DFT results

α-quartz silicon dioxide (P3221), substitutional Hg impurity at the Si site (HgSi), total magnetization (μB): 1 for q = -1, 0 for q = -2, metastable minimum for q = -1
functional: HISS
remark: such values missed their lab check
Franck–Condon energy E_FC in final charge state -1, from the ground-state geometry of initial charge state -2: 1.06 eV
Franck–Condon energy E_FC in final charge state -2, from the ground-state geometry of initial charge state -1: 1.26 eV

β-silicon nitride, O interstitial (O_{i}), N↑ − N↓ equivalent to 1 μB at q = -1 and 0 μB at q = -2
functional: HISS
remark: one charge is never the lowest (negative U); such values missed their lab check
Franck–Condon energy E_FC in final charge state -1, from the ground-state geometry of initial charge state -2: 1.33 eV
Franck–Condon energy E_FC in final charge state -2, from the ground-state geometry of initial charge state -1: 2.29 eV